Relaxed structures from a DFT study of Bi on Se's site in Ge4SeS3 (P-1)

They can include metastable forms and reference structures, such as a clean host or a free molecule. Learned potentials proposed many of the starting structures, and made any amorphous part.

A periodic cell (BiGe32S24Se7, charge +2, atomic moments summing to 0.7 μB), relaxed in r2SCAN+rVV10:
64
Lattice="2.3529 -11.3034 -0.0003 -11.5463 -0.0593 -0.0006 -3.515 2.8268 -10.6645" pbc="T T T"
Ge -1.305 -7.3 -10.018
Ge -4.569 -4.596 -9.452
Ge -6.891 -7.417 -9.402
Ge -10.258 -4.634 -9.405
Ge -8.002 -1.8 -9.441
Ge -2.208 -1.823 -9.4
Ge -5.679 0.96 -9.42
S -3.532 -7.891 -9.275
Ge -11.406 0.986 -9.269
S -12.713 -4.974 -9.249
S -6.931 -5.02 -9.064
S -10.372 -2.224 -9.084
S -4.597 -2.201 -9.074
S -8.047 0.613 -9.073
S -13.788 0.532 -8.988
S -9.274 -7.905 -8.936
Bi -0.54 -7.687 -7.195
S -3.955 -5.073 -7.07
S -9.727 -4.991 -6.989
S -5.166 0.581 -7.016
Se -6.23 -7.812 -6.927
Ge -3.716 -7.439 -6.932
Ge -1.625 -4.771 -6.918
Se -1.69 -2.247 -6.886
Se -7.504 -2.148 -6.931
S -10.872 0.563 -6.948
Ge -7.376 -4.645 -6.67
Ge -10.706 -1.862 -6.696
Ge -5.022 -1.812 -6.701
Ge -2.856 0.866 -6.675
Ge -8.488 0.957 -6.687
Ge -9.423 -7.327 -6.532
Ge -9.907 -9.55 -3.973
Ge -4.188 -9.512 -3.988
Ge -11.058 -3.884 -3.972
Ge -5.306 -3.857 -3.952
Ge -8.829 -1.162 -3.999
Ge -3.072 -1.079 -3.999
Ge -7.708 -6.737 -3.889
Ge -1.995 -6.645 -3.879
S -1.819 -9.07 -3.686
Se -10.985 -6.412 -3.738
Se -5.178 -6.384 -3.734
S -2.933 -3.471 -3.669
Se -12.116 -0.764 -3.73
Se -6.342 -0.727 -3.732
S -7.566 -9.163 -3.619
S -8.687 -3.55 -3.648
S -4.664 -9.176 -1.601
S 1.075 -9.102 -1.585
S -5.776 -3.519 -1.582
S -0.003 -3.478 -1.577
S -9.237 -0.723 -1.612
S -3.497 -0.63 -1.645
S -8.091 -6.345 -1.529
S -2.331 -6.282 -1.523
Ge -7.011 -9.633 -1.315
Ge -1.336 -9.54 -1.342
Ge -8.166 -3.909 -1.274
Ge -2.418 -3.844 -1.3
Ge -11.581 -1.148 -1.29
Ge -10.483 -6.716 -1.247
Ge -4.73 -6.737 -1.237
Ge -5.855 -1.103 -1.242

A periodic cell (BiGe72S54Se17, charge +2, atomic moments summing to 0.7 μB), relaxed in r2SCAN+rVV10:
144
Lattice="6.8548 8.5378 -10.6638 6.9353 8.5062 10.6651 10.3842 -8.4173 -10.6642" pbc="T T T"
Ge 14.577 1.186 -17.46
Bi 17.777 1.311 -17.534
Ge 13.003 4.726 -14.673
Ge 14.243 -0.89 -14.621
Ge 18.869 4.761 -14.609
Se 14.392 -3.414 -14.383
Ge 16.437 1.909 -14.439
Se 13.23 2.212 -14.383
S 15.421 5.131 -14.413
S 16.619 -0.485 -14.327
Se 18.965 2.247 -14.338
S 21.216 5.15 -14.326
S 13.768 -0.574 -12.252
S 12.615 5.065 -12.3
S 18.345 5.09 -12.268
S 11.485 -3.43 -12.202
S 10.329 2.224 -12.227
S 16.059 2.293 -12.117
Ge 10.227 4.651 -11.976
Ge 15.983 4.71 -11.956
Ge 11.394 -0.992 -11.942
Ge 13.657 1.844 -11.874
Ge 12.536 7.485 -11.932
Ge 18.271 7.519 -11.911
Ge 10.241 -7.247 -10.19
Ge 9.291 -1.674 -9.404
Ge 15.067 -1.646 -9.423
Ge 11.652 1.134 -9.351
Ge 17.392 1.178 -9.373
Ge 8.131 3.978 -9.444
Ge 13.903 4.017 -9.395
Ge 19.668 4.029 -9.415
Ge 10.471 6.822 -9.351
Ge 21.938 6.87 -9.437
Ge 12.919 -4.596 -9.314
Ge 16.226 6.819 -9.349
S 8.055 6.421 -9.172
S 21.819 9.293 -9.182
S 12.701 -2.152 -9.065
S 9.265 0.736 -9.06
S 15.009 0.777 -9.059
S 11.537 3.559 -9.085
S 17.298 3.599 -9.081
S 13.834 6.436 -9.05
S 19.578 6.45 -9.082
S 16.134 9.239 -9.107
S 10.326 9.248 -9.04
S 10.616 -5.285 -8.801
S 5.18 6.351 -7.067
S 6.382 0.725 -7.005
S 12.178 0.703 -6.997
S 10.96 6.393 -7.002
S 16.749 6.405 -6.997
S 7.475 -4.937 -6.902
Se 9.778 -1.986 -6.883
Se 8.598 3.645 -6.94
Se 14.383 3.617 -6.922
Ge 7.464 6.867 -6.921
Se 13.226 9.293 -6.931
Se 18.97 9.298 -6.926
Ge 5.36 3.94 -6.753
Ge 6.513 -1.675 -6.711
Ge 12.322 -1.704 -6.711
Ge 8.735 1.113 -6.683
Ge 14.536 1.089 -6.699
Ge 11.115 3.987 -6.722
Ge 16.893 3.999 -6.721
Ge 13.333 6.761 -6.69
Ge 19.114 6.772 -6.709
Ge 15.771 9.645 -6.746
Ge 10.184 9.708 -6.666
Ge 9.621 -4.331 -5.999
Ge 14.203 -0.981 -3.962
Ge 8.45 -0.937 -3.994
Ge 5.057 1.878 -3.976
Ge 10.847 1.898 -3.967
Ge 16.649 1.884 -3.989
Ge 7.291 4.665 -3.953
Ge 15.446 7.548 -3.954
Ge 14.274 13.176 -3.996
Ge 13.053 4.665 -3.919
Ge 18.816 4.708 -3.917
Ge 9.67 7.541 -3.949
Ge 11.896 10.288 -3.929
Ge 17.649 10.308 -3.929
Se 5.201 -0.653 -3.751
Se 10.966 -0.632 -3.737
S 7.421 2.258 -3.66
S 18.986 2.276 -3.67
Se 9.806 5.021 -3.725
Se 15.574 5.019 -3.721
Se 14.406 10.662 -3.725
S 16.637 13.559 -3.673
S 13.22 2.257 -3.637
S 12.041 7.899 -3.644
S 17.812 7.907 -3.64
S 2.281 -0.67 -1.621
S 8.053 -0.621 -1.617
S 13.792 -0.575 -1.587
S 4.559 2.18 -1.599
S 10.343 2.21 -1.598
S 16.065 2.262 -1.554
S 6.867 5.056 -1.587
S 12.669 5.058 -1.555
S 9.17 7.844 -1.579
S 14.954 7.858 -1.58
S 11.482 10.711 -1.565
S 13.754 13.505 -1.622
Ge 2.199 1.738 -1.352
Ge 7.961 1.805 -1.307
Ge 13.611 1.822 -1.276
Ge 6.782 7.463 -1.292
Ge 12.561 7.48 -1.283
Ge 11.357 13.126 -1.299
Ge 13.708 15.899 -1.337
Ge 4.497 4.616 -1.237
Ge 10.285 4.628 -1.233
Ge 16.043 4.737 -1.244
Ge 9.124 10.245 -1.185
Ge 14.9 10.284 -1.225
Ge 5.872 1.141 1.246
Ge 11.668 1.157 1.245
Ge 10.489 6.807 1.233
Ge 8.272 3.945 1.275
Ge 12.809 9.623 1.288
Ge 14.019 4.003 1.37
S 12.697 12.045 1.548
S 5.888 3.558 1.576
S 11.636 3.573 1.611
S 8.125 6.363 1.551
S 13.863 6.411 1.593
S 10.424 9.224 1.584
S 8.772 3.509 3.628
S 7.563 9.186 3.639
S 3.171 3.524 3.697
Se 5.22 6.412 3.713
Se 10.957 6.414 3.726
Se 9.783 12.066 3.729
Ge 5.502 3.919 3.947
Ge 7.721 6.79 3.913
Ge 9.928 9.546 3.947
Ge 11.119 3.894 3.977
Ge 9.633 7.424 6.667
Se 6.353 7.799 6.876

A periodic cell (BiGe72S54Se17, charge -1), relaxed in r2SCAN+rVV10:
144
Lattice="6.8548 8.5378 -10.6638 6.9353 8.5062 10.6651 10.3842 -8.4173 -10.6642" pbc="T T T"
Ge 14.585 1.128 -17.46
Bi 17.75 0.849 -17.406
Ge 16.541 1.812 -14.657
Ge 14.275 -0.92 -14.613
Ge 13.092 4.727 -14.634
Ge 18.868 4.757 -14.617
Se 13.237 2.206 -14.4
S 16.643 -0.585 -14.275
S 15.456 5.091 -14.327
S 21.24 5.129 -14.324
S 11.486 -3.418 -12.265
S 13.761 -0.605 -12.251
S 10.317 2.226 -12.264
S 12.591 5.045 -12.261
S 18.363 5.089 -12.254
S 16.09 2.253 -12.226
Ge 11.373 -1 -11.975
Ge 10.203 4.644 -11.968
Ge 15.973 4.662 -11.965
Ge 13.724 1.819 -11.911
Ge 12.536 7.46 -11.908
Ge 18.298 7.502 -11.921
Ge 10.474 -7.328 -9.466
Ge 12.839 -4.503 -9.377
Ge 9.336 -1.698 -9.434
Ge 15.091 -1.651 -9.435
Ge 11.651 1.14 -9.385
Ge 17.415 1.166 -9.378
Ge 8.159 3.932 -9.433
Ge 13.9 3.991 -9.443
Ge 19.67 4.017 -9.435
Ge 16.225 6.813 -9.384
Ge 21.984 6.83 -9.386
Ge 10.457 6.787 -9.348
S 21.852 9.255 -9.159
S 10.445 -4.88 -9.149
S 12.717 -2.078 -9.094
S 9.271 0.721 -9.116
S 15.031 0.76 -9.087
S 11.529 3.563 -9.088
S 17.3 3.584 -9.086
S 8.075 6.335 -9.072
S 13.837 6.4 -9.089
S 19.594 6.428 -9.094
S 10.403 9.217 -9.067
S 16.137 9.233 -9.113
S 7.615 -5.007 -7.031
S 6.421 0.654 -7.018
S 12.164 0.722 -7.021
S 5.161 6.282 -7.03
S 10.968 6.371 -6.996
S 16.737 6.393 -7.02
Se 18.963 9.272 -6.956
Se 9.796 -2.056 -6.949
Se 8.632 3.513 -6.94
Se 14.387 3.601 -6.949
Se 13.277 9.246 -6.95
Ge 9.983 -4.629 -6.779
Ge 6.552 -1.741 -6.727
Ge 12.297 -1.682 -6.725
Ge 8.807 0.995 -6.739
Ge 14.533 1.077 -6.718
Ge 5.323 3.916 -6.734
Ge 11.12 3.959 -6.714
Ge 16.888 3.994 -6.716
Ge 7.545 6.532 -6.696
Ge 13.352 6.727 -6.715
Ge 19.111 6.755 -6.721
Ge 15.776 9.609 -6.742
Ge 10.087 9.668 -6.698
Ge 8.456 -1.05 -3.963
Ge 14.244 -1.01 -3.967
Ge 5.059 1.85 -3.96
Ge 10.814 1.876 -3.979
Ge 16.603 1.911 -3.988
Ge 7.282 4.612 -3.977
Ge 13.056 4.646 -3.981
Ge 18.838 4.666 -3.959
Ge 9.643 7.543 -3.958
Ge 15.422 7.573 -3.978
Ge 11.879 10.306 -3.979
Ge 17.667 10.329 -3.968
Ge 14.243 13.209 -3.955
Se 15.566 5.044 -3.754
Se 5.194 -0.68 -3.732
Se 10.963 -0.653 -3.748
S 7.433 2.195 -3.674
S 13.187 2.242 -3.689
Se 4.024 4.967 -3.726
Se 9.789 5.008 -3.747
S 12.019 7.902 -3.679
S 17.797 7.927 -3.674
Se 8.646 10.657 -3.669
Se 14.402 10.682 -3.747
S 16.616 13.58 -3.66
S 18.965 2.268 -3.647
S 2.275 -0.655 -1.57
S 8.055 -0.639 -1.593
S 13.817 -0.6 -1.607
S 4.572 2.154 -1.589
S 10.333 2.192 -1.611
S 16.087 2.238 -1.632
S 6.889 5.007 -1.582
S 12.649 5.051 -1.613
S 9.167 7.839 -1.579
S 14.927 7.876 -1.61
S 11.49 10.694 -1.579
S 13.758 13.521 -1.587
Ge 2.164 1.76 -1.266
Ge 7.941 1.785 -1.313
Ge 13.71 1.828 -1.325
Ge 10.273 4.606 -1.261
Ge 16.04 4.644 -1.261
Ge 6.781 7.424 -1.261
Ge 12.541 7.474 -1.323
Ge 14.874 10.297 -1.261
Ge 11.379 13.112 -1.296
Ge 4.52 4.562 -1.236
Ge 9.121 10.254 -1.188
Ge 13.694 15.957 -1.209
Ge 5.92 1.085 1.228
Ge 11.672 1.115 1.227
Ge 10.49 6.773 1.239
Ge 8.236 3.918 1.293
Ge 14.012 3.934 1.279
Ge 12.826 9.586 1.292
S 5.859 3.514 1.576
S 11.627 3.539 1.57
S 8.117 6.339 1.586
S 13.892 6.352 1.57
S 10.435 9.187 1.585
S 12.709 11.997 1.573
S 2.999 3.526 3.648
S 8.763 3.482 3.648
Se 5.207 6.386 3.717
Se 10.977 6.378 3.721
S 7.561 9.15 3.654
Se 9.762 12.017 3.717
Ge 11.127 3.847 3.938
Ge 5.343 3.863 3.936
Ge 7.705 6.756 3.954
Ge 9.928 9.502 3.952
Ge 9.62 7.444 6.722
Se 6.362 7.807 6.944

A periodic cell (BiGe72S54Se17, charge +1), relaxed in r2SCAN+rVV10:
144
Lattice="6.8548 8.5378 -10.6638 6.9353 8.5062 10.6651 10.3842 -8.4173 -10.6642" pbc="T T T"
Bi 17.788 0.837 -17.851
Ge 14.633 1.168 -17.586
Ge 14.235 -0.899 -14.649
Ge 16.432 1.899 -14.566
Ge 13.076 4.747 -14.63
Ge 18.842 4.789 -14.643
Se 14.384 -3.428 -14.407
S 16.61 -0.516 -14.353
Se 13.226 2.22 -14.427
Se 18.962 2.249 -14.422
S 15.448 5.097 -14.34
S 21.213 5.144 -14.335
S 11.45 -3.397 -12.29
S 13.748 -0.581 -12.285
S 10.318 2.235 -12.263
S 12.581 5.061 -12.26
S 18.346 5.09 -12.279
S 16.067 2.271 -12.226
Ge 11.359 -0.973 -11.999
Ge 10.195 4.656 -11.972
Ge 15.953 4.706 -11.976
Ge 13.675 1.837 -11.933
Ge 12.522 7.475 -11.909
Ge 18.277 7.505 -11.932
Ge 10.264 -7.164 -9.902
Ge 19.648 4.013 -9.45
Ge 12.846 -4.472 -9.431
Ge 9.312 -1.695 -9.445
Ge 15.088 -1.617 -9.449
Ge 11.637 1.143 -9.373
Ge 17.392 1.185 -9.386
Ge 8.114 3.997 -9.4
Ge 13.879 4.019 -9.441
Ge 16.223 6.832 -9.376
Ge 21.973 6.813 -9.429
S 10.386 -4.814 -9.285
Ge 10.459 6.798 -9.287
S 21.784 9.29 -9.265
S 12.711 -2.07 -9.117
S 9.252 0.713 -9.083
S 15.008 0.788 -9.096
S 11.507 3.568 -9.078
S 17.276 3.602 -9.101
S 13.833 6.435 -9.078
S 19.602 6.431 -9.118
S 16.139 9.255 -9.083
S 8.068 6.42 -8.968
S 10.34 9.213 -8.99
S 7.605 -4.999 -7.066
Se 15.572 -1.999 -6.958
S 6.374 0.682 -7.02
S 12.143 0.709 -7.016
Se 14.366 3.624 -6.955
Se 20.118 3.615 -6.96
S 5.112 6.304 -7.045
S 10.988 6.368 -6.962
S 16.758 6.421 -7.018
Ge 9.957 -4.688 -6.943
Se 9.812 -2.148 -6.939
Se 8.61 3.535 -6.933
Se 13.251 9.265 -6.94
Se 19.055 9.279 -6.946
Ge 6.512 -1.71 -6.714
Ge 12.316 -1.697 -6.734
Ge 8.752 1.016 -6.719
Ge 14.513 1.095 -6.724
Ge 5.284 3.922 -6.727
Ge 11.119 3.949 -6.705
Ge 16.874 4.016 -6.731
Ge 13.374 6.735 -6.702
Ge 19.141 6.745 -6.733
Ge 15.741 9.66 -6.721
Ge 7.46 6.555 -6.581
Ge 10.054 9.762 -6.597
Ge 8.445 -1.038 -3.967
Ge 14.215 -0.991 -3.981
Ge 5.029 1.856 -3.961
Ge 10.774 1.893 -3.987
Ge 16.587 1.927 -4.001
Ge 7.253 4.615 -3.96
Ge 13.018 4.677 -3.993
Ge 18.812 4.694 -3.98
Ge 9.639 7.548 -3.979
Ge 15.399 7.607 -3.986
Ge 11.872 10.331 -3.954
Ge 17.645 10.346 -3.973
Ge 14.239 13.236 -3.958
Se 10.949 -0.636 -3.756
Se 15.532 5.071 -3.783
Se 5.187 -0.667 -3.74
Se 16.726 -0.588 -3.725
S 7.394 2.21 -3.652
S 13.151 2.267 -3.721
S 18.944 2.286 -3.659
Se 9.763 5.016 -3.749
S 12.008 7.923 -3.678
S 17.777 7.946 -3.691
Se 14.383 10.718 -3.715
S 16.61 13.585 -3.67
S 2.276 -0.654 -1.603
S 8.044 -0.635 -1.594
S 13.795 -0.568 -1.625
S 4.524 2.177 -1.58
S 10.309 2.205 -1.609
S 16.016 2.295 -1.636
S 6.853 5.031 -1.587
S 12.624 5.07 -1.619
S 9.141 7.855 -1.609
S 14.912 7.895 -1.608
S 11.46 10.725 -1.578
S 13.738 13.566 -1.574
Ge 13.613 1.855 -1.367
Ge 2.158 1.752 -1.325
Ge 7.928 1.781 -1.3
Ge 4.478 4.605 -1.251
Ge 10.245 4.622 -1.264
Ge 15.993 4.734 -1.3
Ge 6.752 7.455 -1.325
Ge 12.522 7.495 -1.323
Ge 9.086 10.266 -1.26
Ge 11.339 13.145 -1.307
Ge 13.705 15.967 -1.264
Ge 14.883 10.306 -1.233
Ge 11.656 1.141 1.213
Ge 13.948 3.983 1.228
Ge 10.467 6.792 1.225
Ge 5.858 1.129 1.254
Ge 8.206 3.938 1.288
Ge 12.798 9.61 1.281
S 5.815 3.542 1.58
S 11.589 3.557 1.571
S 8.094 6.36 1.565
S 13.869 6.381 1.575
S 10.41 9.206 1.563
S 12.681 12.033 1.573
S 2.958 3.582 3.623
S 7.539 9.171 3.636
S 8.726 3.524 3.65
Se 10.946 6.403 3.718
Ge 5.318 3.909 3.944
Ge 11.092 3.881 3.948
Ge 7.69 6.777 3.929
Ge 9.908 9.515 3.929
Ge 9.625 7.442 6.679

A periodic cell (BiGe72S54Se17, atomic moments summing to 0.7 μB), relaxed in r2SCAN+rVV10:
144
Lattice="6.8548 8.5378 -10.6638 6.9353 8.5062 10.6651 10.3842 -8.4173 -10.6642" pbc="T T T"
Bi 17.782 0.844 -17.584
Ge 14.604 1.145 -17.507
Ge 14.258 -0.912 -14.643
Ge 16.475 1.869 -14.572
Ge 13.089 4.735 -14.638
Ge 18.857 4.777 -14.642
Se 13.242 2.21 -14.418
S 16.628 -0.542 -14.318
S 15.459 5.091 -14.34
S 21.228 5.135 -14.338
S 11.472 -3.414 -12.279
S 13.76 -0.594 -12.279
S 10.318 2.228 -12.264
S 12.594 5.053 -12.268
S 18.36 5.088 -12.276
S 16.076 2.263 -12.22
Ge 11.372 -0.994 -11.992
Ge 10.207 4.649 -11.975
Ge 15.971 4.696 -11.976
Ge 13.691 1.823 -11.924
Ge 12.536 7.469 -11.914
Ge 18.302 7.506 -11.933
Ge 10.387 -7.255 -9.621
Ge 12.842 -4.497 -9.401
Ge 9.334 -1.694 -9.449
Ge 15.098 -1.637 -9.446
Ge 11.64 1.139 -9.385
Ge 17.403 1.172 -9.388
Ge 8.144 3.965 -9.422
Ge 13.893 4.011 -9.445
Ge 19.662 4.019 -9.448
Ge 16.228 6.821 -9.39
Ge 21.988 6.824 -9.409
Ge 10.459 6.79 -9.325
S 10.414 -4.855 -9.198
S 21.835 9.279 -9.203
S 12.725 -2.081 -9.112
S 9.257 0.722 -9.101
S 15.02 0.775 -9.094
S 11.525 3.564 -9.093
S 17.292 3.59 -9.103
S 13.838 6.426 -9.085
S 19.606 6.435 -9.106
S 16.137 9.243 -9.114
S 8.072 6.372 -9.015
S 10.389 9.217 -9.04
S 7.613 -5.001 -7.044
Se 9.803 -2.085 -6.955
S 6.403 0.668 -7.024
S 12.157 0.721 -7.026
Se 14.38 3.609 -6.96
S 5.136 6.287 -7.04
S 10.982 6.373 -6.985
S 16.745 6.406 -7.029
Se 18.994 9.28 -6.96
Se 8.63 3.522 -6.944
Se 13.267 9.25 -6.946
Ge 9.972 -4.639 -6.835
Ge 6.537 -1.727 -6.732
Ge 12.305 -1.684 -6.74
Ge 8.783 1.01 -6.729
Ge 14.526 1.087 -6.723
Ge 5.307 3.911 -6.737
Ge 11.128 3.956 -6.72
Ge 16.884 4.004 -6.733
Ge 13.366 6.728 -6.708
Ge 19.118 6.759 -6.73
Ge 15.771 9.63 -6.746
Ge 10.106 9.714 -6.67
Ge 7.503 6.519 -6.638
Ge 8.455 -1.041 -3.967
Ge 14.231 -1 -3.974
Ge 5.052 1.849 -3.965
Ge 10.799 1.889 -3.991
Ge 16.601 1.922 -4.011
Ge 7.273 4.609 -3.966
Ge 13.038 4.661 -3.988
Ge 18.827 4.682 -3.972
Ge 9.647 7.542 -3.979
Ge 15.413 7.591 -3.989
Ge 11.882 10.316 -3.963
Ge 17.66 10.338 -3.971
Ge 14.247 13.226 -3.965
Se 10.961 -0.638 -3.754
Se 15.55 5.062 -3.777
Se 5.193 -0.676 -3.739
Se 16.739 -0.597 -3.729
S 7.421 2.2 -3.665
S 13.173 2.253 -3.71
S 18.963 2.278 -3.661
Se 4.018 4.978 -3.743
Se 9.782 5.014 -3.749
S 12.018 7.909 -3.68
S 17.789 7.937 -3.684
Se 8.61 10.665 -3.723
Se 14.397 10.705 -3.732
S 16.618 13.584 -3.668
S 16.064 2.258 -1.656
S 2.278 -0.656 -1.587
S 8.056 -0.638 -1.596
S 13.818 -0.58 -1.616
S 4.552 2.168 -1.593
S 10.331 2.192 -1.616
S 6.877 5.021 -1.585
S 12.645 5.061 -1.616
S 9.164 7.841 -1.604
S 14.929 7.883 -1.616
S 11.48 10.712 -1.581
S 13.753 13.546 -1.59
Ge 13.683 1.849 -1.352
Ge 2.163 1.758 -1.303
Ge 7.945 1.785 -1.308
Ge 4.503 4.586 -1.252
Ge 10.272 4.608 -1.267
Ge 16.022 4.671 -1.296
Ge 6.777 7.44 -1.297
Ge 12.543 7.484 -1.325
Ge 11.364 13.136 -1.31
Ge 9.111 10.257 -1.235
Ge 14.878 10.3 -1.249
Ge 13.701 15.965 -1.245
Ge 5.903 1.103 1.237
Ge 11.662 1.126 1.213
Ge 10.492 6.78 1.227
Ge 8.228 3.925 1.287
Ge 13.987 3.957 1.258
Ge 12.812 9.601 1.284
S 5.845 3.527 1.574
S 11.612 3.546 1.568
S 8.12 6.348 1.568
S 13.893 6.368 1.565
S 10.423 9.195 1.571
S 12.701 12.015 1.567
S 8.758 3.501 3.643
S 2.999 3.555 3.634
S 7.554 9.162 3.635
Se 5.2 6.399 3.706
Se 10.966 6.393 3.718
Se 9.75 12.027 3.704
Ge 5.349 3.887 3.936
Ge 11.12 3.867 3.941
Ge 7.701 6.766 3.93
Ge 9.921 9.513 3.935
Ge 9.623 7.447 6.703

A periodic cell (BiGe32S24Se7, charge +1), relaxed in r2SCAN+rVV10 with forces of up to 0.13 eV/Å left:
64
Lattice="2.3529 -11.3034 -0.0003 -11.5463 -0.0593 -0.0006 -3.515 2.8268 -10.6645" pbc="T T T"
Ge -12.701 -7.166 -10.092
Ge -6.805 -7.417 -9.437
Ge -10.273 -4.581 -9.414
Ge -2.225 -1.788 -9.424
Ge -8.003 -1.728 -9.411
Ge -11.471 0.967 -9.398
Ge -4.484 -4.687 -9.32
Ge -5.573 0.948 -9.267
S -9.195 -7.875 -9.233
S -12.683 -4.933 -9.158
S -6.896 -4.995 -9.091
S -4.598 -2.284 -9.075
S -10.381 -2.183 -9.093
S -13.854 0.584 -9.061
S -8.017 0.688 -9.039
S -3.077 -7.947 -8.725
S -9.741 -5.054 -7.065
Ge -9.659 -7.44 -6.956
S -10.948 0.605 -7.033
Se -6.582 -7.751 -6.919
Bi -0.944 -7.771 -6.902
S -3.975 -5.018 -6.929
Se -7.526 -2.143 -6.931
Se -1.746 -2.131 -6.935
S -5.103 0.457 -6.948
Ge -7.4 -4.655 -6.724
Ge -1.582 -4.687 -6.707
Ge -5.007 -1.912 -6.695
Ge -10.788 -1.796 -6.724
Ge -2.752 0.826 -6.678
Ge -8.604 1.023 -6.693
Ge -4.066 -7.343 -6.382
Ge -9.859 -9.568 -3.987
Ge -7.73 -6.761 -3.967
Ge -11.101 -3.874 -3.992
Ge -5.31 -3.851 -3.956
Ge -8.831 -1.126 -3.997
Ge -4.144 -9.547 -3.938
Ge -1.997 -6.68 -3.851
Ge -3.086 -1.079 -3.935
Se -11.004 -6.415 -3.788
Se -12.102 -0.769 -3.755
S -7.522 -9.181 -3.66
Se -5.206 -6.393 -3.717
S -8.721 -3.523 -3.684
Se -6.321 -0.755 -3.717
S -1.78 -9.114 -3.634
S -2.938 -3.484 -3.622
S -4.577 -9.194 -1.553
S 1.118 -9.092 -1.554
S -8.119 -6.323 -1.614
S -5.789 -3.528 -1.581
S -0.016 -3.48 -1.598
S -9.236 -0.704 -1.613
S -3.455 -0.637 -1.552
S -2.302 -6.301 -1.484
Ge -6.962 -9.611 -1.333
Ge -1.317 -9.538 -1.305
Ge -10.498 -6.69 -1.283
Ge -8.19 -3.9 -1.315
Ge -2.417 -3.859 -1.258
Ge -11.609 -1.14 -1.287
Ge -4.668 -6.768 -1.177
Ge -5.83 -1.119 -1.214

A periodic cell (BiGe32S24Se7, charge +3, net moment 2 μB), relaxed in HSE06:
64
Lattice="2.3529 -11.3034 -0.0003 -11.5463 -0.0593 -0.0006 -3.515 2.8268 -10.6645" pbc="T T T"
Ge -12.744 -7.21 -10.19
Ge -6.92 -7.38 -9.524
Ge -10.324 -4.567 -9.405
Ge -4.574 -4.623 -9.396
Ge -2.245 -1.797 -9.441
Ge -7.997 -1.712 -9.391
Ge -11.43 0.966 -9.378
Ge -5.5 0.95 -9.258
S -9.28 -7.879 -9.188
S -6.987 -4.96 -9.163
S -12.739 -4.915 -9.198
S -10.379 -2.177 -9.076
S -4.622 -2.224 -9.092
S -13.832 0.582 -9.075
S -7.958 0.696 -9.036
S -2.908 -7.956 -8.677
S -9.765 -5.066 -7.054
S -4.091 -4.914 -6.966
S -10.902 0.597 -7.024
Se -6.59 -7.751 -6.948
Ge -9.589 -7.409 -6.892
Se -7.511 -2.14 -6.922
Se -1.76 -2.111 -6.905
S -5.021 0.441 -6.922
Ge -1.72 -4.673 -6.838
Ge -7.414 -4.645 -6.758
Bi -1.039 -7.804 -6.749
Ge -4.989 -1.952 -6.702
Ge -10.754 -1.795 -6.714
Ge -2.701 0.696 -6.743
Ge -8.555 1.019 -6.708
Ge -4.28 -7.149 -6.085
Ge -9.83 -9.599 -3.975
Ge -7.763 -6.79 -3.986
Ge -11.092 -3.873 -3.985
Ge -5.302 -3.805 -3.975
Ge -8.827 -1.136 -4.007
Ge -4.109 -9.547 -3.922
Ge -3.059 -1.107 -3.943
Ge -2.006 -6.694 -3.75
Se -11.029 -6.434 -3.781
Se -12.081 -0.795 -3.762
S -7.504 -9.19 -3.677
Se -5.23 -6.361 -3.727
S -8.717 -3.535 -3.692
Se -6.317 -0.741 -3.733
S -1.752 -9.111 -3.627
S -2.928 -3.497 -3.632
S -8.105 -6.326 -1.65
S -4.541 -9.215 -1.552
S -5.785 -3.532 -1.619
S 0.001 -3.491 -1.597
S -9.213 -0.715 -1.633
S -3.453 -0.666 -1.59
S 1.12 -9.121 -1.545
Ge -6.932 -9.614 -1.359
S -2.274 -6.299 -1.43
Ge -8.183 -3.898 -1.351
Ge -1.3 -9.597 -1.314
Ge -10.461 -6.69 -1.283
Ge -2.405 -3.836 -1.264
Ge -11.558 -1.159 -1.316
Ge -5.827 -1.133 -1.249
Ge -4.599 -6.825 -1.037

A periodic cell (BiGe32S24Se7, charge +2, net moment 1 μB), relaxed in HSE06:
64
Lattice="2.3529 -11.3034 -0.0003 -11.5463 -0.0593 -0.0006 -3.515 2.8268 -10.6645" pbc="T T T"
Ge -1.333 -7.366 -10.111
Ge -6.834 -7.41 -9.423
Ge -4.496 -4.551 -9.381
Ge -8.075 -1.798 -9.412
Ge -2.277 -1.811 -9.406
Ge -11.43 1.001 -9.382
Ge -5.791 1.052 -9.441
Ge -10.157 -4.772 -9.291
S -3.572 -7.827 -9.196
S -13.857 0.566 -9.228
S -6.854 -4.994 -9.078
S -10.422 -2.33 -9.055
S -4.654 -2.15 -9.113
S -8.15 0.632 -9.095
S -9.237 -7.877 -9.045
S -12.473 -5.444 -8.77
S -5.181 0.683 -7.095
S -9.523 -5.073 -6.959
S -4.074 -4.954 -6.971
S -10.935 0.582 -7.031
Ge -2.877 1.13 -7.006
Se -6.359 -7.779 -6.917
Bi -0.589 -7.286 -6.885
Se -7.524 -2.125 -6.935
Se -1.816 -1.941 -6.871
Ge -3.8 -7.352 -6.831
Ge -9.305 -7.423 -6.685
Ge -7.201 -4.625 -6.695
Ge -10.795 -1.813 -6.714
Ge -5.036 -1.703 -6.749
Ge -8.574 0.974 -6.729
Ge -1.961 -4.34 -6.066
Ge -9.836 -9.621 -3.954
Ge -4.158 -9.532 -3.971
Ge -11.013 -3.974 -3.974
Ge -5.394 -3.889 -3.99
Ge -8.833 -1.195 -3.998
Ge -3.08 -1.034 -4.013
Ge -7.675 -6.83 -3.902
Ge -1.974 -6.714 -3.79
S -2.969 -3.482 -3.754
Se -12.093 -0.824 -3.764
Se -6.334 -0.754 -3.767
S -1.78 -9.105 -3.667
Se -10.974 -6.497 -3.721
Se -5.167 -6.409 -3.729
S -8.665 -3.599 -3.656
S -7.5 -9.238 -3.632
S -4.607 -9.204 -1.592
S 0.026 -3.598 -1.615
S -5.765 -3.545 -1.618
S -9.214 -0.774 -1.62
S -3.485 -0.676 -1.638
S 1.138 -9.148 -1.539
S -8.063 -6.403 -1.549
S -2.316 -6.326 -1.468
Ge -6.959 -9.675 -1.316
Ge -1.31 -9.591 -1.312
Ge -8.141 -3.969 -1.294
Ge -2.357 -3.915 -1.299
Ge -11.568 -1.252 -1.313
Ge -5.856 -1.129 -1.279
Ge -4.724 -6.776 -1.223
Ge -10.439 -6.748 -1.244
